First-principles data

- diamond-cubic Ge (Fd3̄m), point defect Ca_Ge, charge state -2, off-site Ca (interstitial–vacancy-like), free-carrier scattering neglected, defect concentration 1×10²⁰ cm⁻³, 300 K, RTA: PBEsol (partly with r²SCAN force constants) + T-matrix and Boltzmann transport (remark: the same calculation in r2SCAN missed its lab check on dopants that give free carriers; from a small supercell, whose images affect the defect strongly; the host's gap nearly or wholly closes in this functional; rough, as an atom is too loosely held to be harmonic; sensitive to a small gap between the defect's levels) frequency below which phonons carry 50% of the heat 0.72 THz, phonon MFP at 50% thermal conductivity accumulation 970 nm
- zinc-blende GaAs, point defect P_Ga, defects of charge +2 at 1×10²⁰ cm⁻³, 300 K, single-mode relaxation time approximation, no scattering by free electrons or holes: r²SCAN + T-matrix and Boltzmann transport (remark: this method missed its lab check on dopants that give free carriers; the defect's scattering is probably a little low) frequency below which phonons carry 50% of the heat 1.5 THz, phonon MFP at 50% thermal conductivity accumulation 270 nm
- beta-Si₃N₄ (P6₃/m), point defect Na_Si, defects of charge -3 at 1×10²⁰ cm⁻³, 300 K, single-mode relaxation time approximation, no scattering by free electrons or holes: HSE06 (partly with r²SCAN force constants) + T-matrix and Boltzmann transport (remark: the same calculation in r2SCAN missed its lab check on dopants that give free carriers; the defect's scattering is probably a little low; this method makes the pure crystal's conductivity far too high) frequency below which phonons carry 50% of the heat 2.6 THz, phonon MFP at 50% thermal conductivity accumulation 430 nm
- Si-I, point defect Re_Si, defects of charge -1 at 1×10²⁰ cm⁻³, 300 K, single-mode relaxation time approximation, no scattering by free electrons or holes: PBEsol (partly with r²SCAN force constants) + T-matrix and Boltzmann transport (remark: the same calculation in r2SCAN missed its lab check on dopants that give free carriers; from a small supercell, whose images affect the defect strongly) frequency below which phonons carry 50% of the heat 2.8 THz, phonon MFP at 50% thermal conductivity accumulation 100 nm
- ZB InAs, point defect Be_In, defects of charge -1 at 1×10²⁰ cm⁻³, 300 K, single-mode relaxation time approximation, no scattering by free electrons or holes: HSE06 (partly with r²SCAN force constants) + T-matrix and Boltzmann transport (remark: the same calculation in r2SCAN missed its lab check on dopants that give free carriers; the defect's scattering is probably a little low) frequency below which phonons carry 50% of the heat 1.0 THz, phonon MFP at 50% thermal conductivity accumulation 440 nm
- ZB InP, point defect O_P, defects of charge -1 at 1×10²⁰ cm⁻³, 300 K, single-mode relaxation time approximation, no scattering by free electrons or holes: r²SCAN + T-matrix and Boltzmann transport (remark: this method missed its lab check on dopants that give free carriers; the defect's scattering is probably a little low) frequency below which phonons carry 50% of the heat 1.2 THz, phonon MFP at 50% thermal conductivity accumulation 400 nm
- α-Al₂O₃ (R3̄c), point defect Liᵢ, defects of charge +1 at 1×10²⁰ cm⁻³, 300 K, single-mode relaxation time approximation, no scattering by free electrons or holes: PBEsol (partly with r²SCAN force constants) + T-matrix and Boltzmann transport (remark: the same calculation in r2SCAN missed its lab check on dopants that give free carriers; the defect's scattering is probably a little low) frequency below which phonons carry 50% of the heat 4.6 THz, phonon MFP at 50% thermal conductivity accumulation 54 nm
- 3C-SiC (F-43m), Br on C's site, charge +3, no free-carrier scattering, 1e20 defects/cm³, 300 K, relaxation-time approximation: HSE06 (partly with r²SCAN force constants) + T-matrix and Boltzmann transport (remark: the same calculation in r2SCAN missed its lab check on dopants that give free carriers; the defect's scattering is probably a little low; may not be converged in the phonon mesh; from a small supercell, whose images affect the defect strongly) frequency below which phonons carry 50% of the heat 2.0 THz, phonon MFP at 50% thermal conductivity accumulation 2600 nm
- cubic GaP, point defect Cuᵢ, defects of charge +1 at 1×10²⁰ cm⁻³, 300 K, single-mode relaxation time approximation, no scattering by free electrons or holes: HSE06 (partly with r²SCAN force constants) + T-matrix and Boltzmann transport (remark: the same calculation in r2SCAN missed its lab check on dopants that give free carriers; the defect's scattering is probably a little low; may not be converged in the phonon mesh) frequency below which phonons carry 50% of the heat 1.4 THz, phonon MFP at 50% thermal conductivity accumulation 570 nm
- ZnInGaO₄ (R3m), point defect Hf_Ga, ordered model, q = +1, n_def = 1×10²⁰ cm⁻³, T = 300 K, BTE-RTA without phonon-carrier scattering: r²SCAN + T-matrix and Boltzmann transport (remark: this method missed its lab check on dopants that give free carriers; the defect's scattering is probably a little low; the real, disordered material conducts heat much less well) frequency below which phonons carry 50% of the heat 1.5 THz, phonon MFP at 50% thermal conductivity accumulation 220 nm
- MgO (Fm-3m), Ga on Mg's site, charge +1, no free-carrier scattering, 1e20 defects/cm³, 300 K, relaxation-time approximation: PBEsol (partly with r²SCAN force constants) + T-matrix and Boltzmann transport (remark: the same calculation in r2SCAN missed its lab check on dopants that give free carriers; the defect's scattering is probably a little low) frequency below which phonons carry 50% of the heat 6.5 THz, phonon MFP at 50% thermal conductivity accumulation 27 nm
- cubic diamond (C), point defect Zn_C, 300 K, defect conc. 1E20/cm3, q = +1, 3 unpaired e⁻, relaxation-time approx., excl. free-carrier scattering: r²SCAN + T-matrix and Boltzmann transport (remark: this method missed its lab check on dopants that give free carriers; leaves out scattering by the defect's spin or reorientation) frequency below which phonons carry 50% of the heat 11 THz, phonon MFP at 50% thermal conductivity accumulation 190 nm
- wurtzite BeO (P6₃mc), point defect F_O, defects of charge +1 at 1×10²⁰ cm⁻³, 300 K, single-mode relaxation time approximation, no scattering by free electrons or holes: HSE06 (partly with r²SCAN force constants) + T-matrix and Boltzmann transport (remark: the same calculation in r2SCAN missed its lab check on dopants that give free carriers; the defect's scattering is probably a little low) frequency below which phonons carry 50% of the heat 9.3 THz, phonon MFP at 50% thermal conductivity accumulation 63 nm
- c-BN, Zn on B's site, charge +1, 2 unpaired electrons, no free-carrier scattering, 1e20 defects/cm³, 300 K, relaxation-time approximation: r²SCAN + T-matrix and Boltzmann transport (remark: this method missed its lab check on dopants that give free carriers; the defect's scattering is probably a little low; leaves out scattering by the defect's spin or reorientation; rough, as its spin state depends on the k-points; sensitive to a small gap between the defect's levels) frequency below which phonons carry 50% of the heat 11 THz, phonon MFP at 50% thermal conductivity accumulation 84 nm
- wurtzite ZnO (P63mc), Ca on Zn's site, neutral, 1e20 defects/cm³, 300 K, relaxation-time approximation: r²SCAN + T-matrix and Boltzmann transport (remark: this method missed its lab check) frequency below which phonons carry 50% of the heat 2.2 THz, phonon MFP at 50% thermal conductivity accumulation 84 nm
- zinc-blende AlP (F-43m), Mo on Al's site, charge +1, 2 unpaired electrons, no free-carrier scattering, 1e20 defects/cm³, 300 K, relaxation-time approximation: PBEsol (partly with r²SCAN force constants) + T-matrix and Boltzmann transport (remark: the same calculation in r2SCAN missed its lab check on dopants that give free carriers; the defect's scattering is probably a little low; leaves out scattering by the defect's spin or reorientation) frequency below which phonons carry 50% of the heat 2.1 THz, phonon MFP at 50% thermal conductivity accumulation 130 nm
- cubic BAs (F-43m), Sb on B's site, charge +2, no free-carrier scattering, 1e20 defects/cm³, 300 K, relaxation-time approximation: PBEsol (partly with r²SCAN force constants) + T-matrix and Boltzmann transport (remark: the same calculation in r2SCAN missed its lab check on dopants that give free carriers; from a small supercell, whose images affect the defect strongly) frequency below which phonons carry 50% of the heat 4.4 THz, phonon MFP at 50% thermal conductivity accumulation 230 nm
- monoclinic HfO₂ (P2₁/c), point defect F_O, O site with CN = 3, q = +1, defect conc. 1E20/cm3, T = 300 K, relaxation-time approx., excl. free-carrier scattering: PBEsol (partly with r²SCAN force constants) + T-matrix and Boltzmann transport (remark: the same calculation in r2SCAN missed its lab check on dopants that give free carriers; the defect's scattering is probably a little low; the host's anharmonic force constants fit less well than usual) frequency below which phonons carry 50% of the heat 2.2 THz, phonon MFP at 50% thermal conductivity accumulation 43 nm
- bixbyite In₂O₃ (Ia3̄), point defect K_In, In site with S₆ symmetry, charge state -2, free-carrier scattering neglected, defect concentration 1 × 10²⁰ cm⁻³, at 300 K, within the RTA: r²SCAN + T-matrix and Boltzmann transport (remark: this method missed its lab check on dopants that give free carriers; the defect's scattering is probably a little low; rough, as an atom is too loosely held to be harmonic) frequency below which phonons carry 50% of the heat 1.4 THz, phonon MFP at 50% thermal conductivity accumulation 120 nm
- cubic BP, point defect Hf_B, q = +1, Hf relaxed off-site, no electron–phonon scattering, defect density 1e20 cm⁻³, T = 300 K, relaxation time approximation: r²SCAN + T-matrix and Boltzmann transport (remark: this method missed its lab check on dopants that give free carriers) frequency below which phonons carry 50% of the heat 6.0 THz, phonon MFP at 50% thermal conductivity accumulation 61 nm
- 2H-AlN, point defect Mo_Al, defects of charge +3 at 1×10²⁰ cm⁻³, 300 K, single-mode relaxation time approximation, no scattering by free electrons or holes: r²SCAN + T-matrix and Boltzmann transport (remark: this method missed its lab check on dopants that give free carriers; the defect's scattering is probably a little low) frequency below which phonons carry 50% of the heat 2.8 THz, phonon MFP at 50% thermal conductivity accumulation 620 nm
- zinc-blende AlAs (F4̄3m), point defect Mg_Al, defects of charge -1 at 1×10²⁰ cm⁻³, 300 K, single-mode relaxation time approximation, no scattering by free electrons or holes: PBEsol (partly with r²SCAN force constants) + T-matrix and Boltzmann transport (remark: the same calculation in r2SCAN missed its lab check on dopants that give free carriers; the defect's scattering is probably a little low) frequency below which phonons carry 50% of the heat 1.6 THz, phonon MFP at 50% thermal conductivity accumulation 370 nm
- GaSb-I, point defect Ge_Sb, defects of charge -1 at 1×10²⁰ cm⁻³, 300 K, single-mode relaxation time approximation, no scattering by free electrons or holes: r²SCAN + T-matrix and Boltzmann transport (remark: this method missed its lab check on dopants that give free carriers; the defect's scattering is probably a little low) frequency below which phonons carry 50% of the heat 1.1 THz, phonon MFP at 50% thermal conductivity accumulation 590 nm
- wurtzite GaN, point defect Ag_Ga, defects of charge -2 at 1×10²⁰ cm⁻³, 300 K, single-mode relaxation time approximation, no scattering by free electrons or holes: HSE06 (partly with r²SCAN force constants) + T-matrix and Boltzmann transport (remark: the same calculation in r2SCAN missed its lab check on dopants that give free carriers; the defect's scattering is probably a little low) frequency below which phonons carry 50% of the heat 1.8 THz, phonon MFP at 50% thermal conductivity accumulation 660 nm
- zinc-blende GeSi (F4̄3m), point defect Alᵢ, ordered model, q = +1, n_def = 1×10²⁰ cm⁻³, T = 300 K, BTE-RTA without phonon-carrier scattering: r²SCAN + T-matrix and Boltzmann transport (remark: this method missed its lab check on dopants that give free carriers; the real, disordered material conducts heat much less well) frequency below which phonons carry 50% of the heat 1.7 THz, phonon MFP at 50% thermal conductivity accumulation 910 nm
- rutile SnO2 (P42/mnm), Sc on Sn's site, charge -1, no free-carrier scattering, 1e20 defects/cm³, 300 K, relaxation-time approximation: HSE06 (partly with r²SCAN force constants) + T-matrix and Boltzmann transport (remark: the same calculation in r2SCAN missed its lab check on dopants that give free carriers; the defect's scattering is probably a little low) frequency below which phonons carry 50% of the heat 2.8 THz, phonon MFP at 50% thermal conductivity accumulation 84 nm
- wurtzite InN (P6₃mc), point defect F_N, defects of charge +2 at 1×10²⁰ cm⁻³, 300 K, single-mode relaxation time approximation, no scattering by free electrons or holes: r²SCAN + T-matrix and Boltzmann transport (remark: this method missed its lab check on dopants that give free carriers; the defect's scattering is probably a little low) frequency below which phonons carry 50% of the heat 1.5 THz, phonon MFP at 50% thermal conductivity accumulation 480 nm